With r²SCAN, we obtain for In at the coincidence-site interface joining Mo(110) to TiN(001) (optimal segregation site, A = 0.84 nm² per solute, coincidence lattice of 12:10 surface meshes, azimuthal rotation 26.2°, TiN strained by -1.9% and -4.1%) (remark: an idealized interface, with no sites tried inside the TiN) a d_min(In-Mo) at the In solute of 2.79 Å, a QTAIM charge of the In solute of 0.04 e and a Voronoi volume of the In solute of 18.9 Å³.